DFT results

The recoil ejection of AsH from the surface of GaAs(110), with one OH on each top Ga and one H on each top As (kick along the outward normal to the group AsH as a whole, which has 3 As-Ga bonds to the surface and whose As lies 2.08 Å below the highest atom, 1.35 nm² cell at 0 K, one trajectory after a recoil of 8.669 eV) was studied in r²SCAN molecular dynamics, where its Ek of AsH normal to the surface (t = 11.8 fs) equals 7.90 eV, its Ek of AsH normal to the surface (t = 23.8 fs) equals 6.38 eV, its Ek of AsH normal to the surface (t = 35.8 fs) equals 4.86 eV, its Ek of AsH normal to the surface (t = 51.66 fs) equals 3.54 eV, its Ek of AsH normal to the surface (t = 69.79 fs) equals 2.26 eV and its Ek of AsH normal to the surface (t = 93.94 fs) equals 1.47 eV.